Crystal & Space group & System & Theory & Remark & Result \\
\hline
Ba$_{2}$Fe$_{2}$LiN$_{3}$ & C2/c & - & MS1 & - & density of electronic states g(E) within roughly 0.4 eV on either side of the Fermi level 0.168 states/eV per atom; maximum spin magnetic moment on a single atom 2.316 Bohr magnetons \\
Al$_{4}$AuRu$_{3}$ & Pmmm & - & HSE06 hybrid DFT & - & density of electronic states g(E) within roughly 0.4 eV on either side of the Fermi level 0.155 states/eV per atom \\
La2Fe2Al2C & C2/m & - & vdW-DF3-opt2 & - & density of electronic states g(E) within roughly 0.4 eV on either side of the Fermi level 0.778 states/eV per atom \\
Mg3Sc5MnSi6 & C2/m & far pair & DFT-LDA & - & density of electronic states g(E) within roughly 0.4 eV on either side of the Fermi level 0.447 states/eV per atom; DOS spin polarization near E$_{F}$ 5.65 %; total spin moment per cell 7.052 Bohr magnetons; maximum spin magnetic moment on a single atom 3.872 Bohr magnetons \\
OSc$_{6}$ & P$\bar{3}$1m & neutral V$_\text{Sc}$, 28-atom supercell & WC & - & density of electronic states g(E) within roughly 0.4 eV on either side of the Fermi level 1.478 states/eV per atom \\
PtSi$_{2}$ & Fm$\bar{3}$m & Al$_\text{Pt}$, on 1 of 16 sublattice sites & HSE06 hybrid DFT & - & density of electronic states g(E) within roughly 0.4 eV on either side of the Fermi level 0.235 states/eV per atom \\
Ba2Pd4ZnIn3 & C222 & - & DFT (PBEsol) & - & density of electronic states g(E) within roughly 0.4 eV on either side of the Fermi level 0.521 states/eV per atom \\
C$_{3}$Si$_{2}$Ta & Cm & neutral V$_\text{Si}$ (site 4 of 4), 36-atom supercell & HISS+SOC & - & density of electronic states g(E) within roughly 0.4 eV on either side of the Fermi level 0.118 states/eV per atom \\
MoSe$_{8}$TiW$_{2}$ & Pmm2 & Te$_\text{Se}$ (next to 1 Ti and 2 W), on 1 of 16 sublattice sites & optPBE-vdW & doubtful: the average over energy may be far from the value at the Fermi level itself, and can even change the other way & density of electronic states g(E) within roughly 0.4 eV on either side of the Fermi level 0.340 states/eV per atom \\
Hf7NbRh2Zn2 & I4/mmm & far pair & DFT (PBEsol) & - & density of electronic states g(E) within roughly 0.4 eV on either side of the Fermi level 0.655 states/eV per atom; E(pair) − E(isolated defects) -0.011 eV \\
C$_{3}$N$_{3}$Ti$_{5}$V & Pm & O$_\text{N}$ (next to 5 Ti and 1 V), on 1 of 6 sublattice sites & DFT (PBEsol) & - & density of electronic states g(E) within roughly 0.4 eV on either side of the Fermi level 0.364 states/eV per atom \\
Ba2MgAu4Si3 & P-4m2 & - & HISS & - & density of electronic states g(E) within roughly 0.4 eV on either side of the Fermi level 0.319 states/eV per atom \\